formula & symmetry & functional & formation energy from the elements [eV/atom] \\
\hline
YAuSn & #186 & r2SCAN+rVV10 & -0.93 \\
CaY2Te4 & #227 & r2SCAN & -1.69 \\
CsRbNa4O3 & #107 & r2SCAN & -1.25 \\
Cs2Zn3S4 & #132 & r2SCAN & -1.14 \\